## FePt3Ga in C2/c, (100) surface, 8.7 Å film
r²SCAN+rVV10 results
density of states within about 0.2 eV of the Fermi level: 0.532 states/eV per atom
spin polarisation near the Fermi level: -18.96 %
largest spin moment on one atom: 3.534 μB

## (010)-oriented NiCu5Al6 surface in Cmmm, 6.2 Å film
r²SCAN+rVV10 results
density of states within about 0.2 eV of the Fermi level: 0.282 states/eV per atom

## MoZn3 in Pm-3m
r2SCAN results
density of states within about 0.2 eV of the Fermi level: 0.217 states/eV per atom
mean Fermi velocity: 5.174 10⁵ m/s

## (10-10)-oriented Cu2Al surface in P-3m1, 14.2 Å film
LDA results
remark: doubtful: the cells may differ in a second way, such as a distortion that only some of them made, so their differences needn't come from the stated change
density of states within about 0.2 eV of the Fermi level: 0.312 states/eV per atom

## WRhPt in I4mm, (110) surface, 9.7 Å film
vdW-DF2 results
density of states within about 0.2 eV of the Fermi level: 1.077 states/eV per atom

## SrZn2, (10-11)-oriented film, about 14 Å thick, with Ca for the outermost Sr
PBEsol results
density of states within about 0.2 eV of the Fermi level: 0.772 states/eV per atom

## LuAuSi in P-6m2
r²SCAN+SOC results
density of states within about 0.2 eV of the Fermi level: 0.198 states/eV per atom

## (11-20)-oriented NbRuGe surface in P-6m2, 10.6 Å film
vdW-DF-cx results
density of states within about 0.2 eV of the Fermi level: 0.818 states/eV per atom

## (100)-oriented YPd2Si2 surface in I4/mmm, 6.1 Å film
PBEsol results
density of states within about 0.2 eV of the Fermi level: 0.649 states/eV per atom

## Ba2IrO4 in I4/mmm
HSE06 results
density of states within about 0.2 eV of the Fermi level: 0.410 states/eV per atom

## YZr2Ga in Cmcm
LDA results
density of states within about 0.2 eV of the Fermi level: 1.131 states/eV per atom

## (10-10)-oriented TiCu2 surface in P6/mmm, 10.9 Å film
HSE06 results
density of states within about 0.2 eV of the Fermi level: 0.588 states/eV per atom